Simulation summary

[r2SCAN+rVV10] normal Hf-O bond in the near-interface region of HfO2 on GaAs(110), 1.8 Å into the amorphous HfO2 from interface 1, the upper (110) face of GaAs against HfO2, total charge 0, reaction: Hf-O + H2 → Hf-H + H-O (remark: one path at one site in one model; not checked against measurements): E_TS relative to neutral site + H2(g) = 1.39 eV
[r2SCAN] oxygen vacancy near the Al2SiO5/GaN(0001) interface, 1.1 Å into the amorphous Al2SiO5 from interface 2, the N face, (000-1), of GaN against Al2SiO5, total charge 0, reaction: among the atoms of the O vacancy + H2, a step that breaks Al-Si and H-H and forms Al-H, Al-H, Al-H, O-Si and Si-H (remark: one path at one site in one model; a more direct path may be much lower; not checked against measurements): E_TS relative to neutral site + H2(g) = 1.99 eV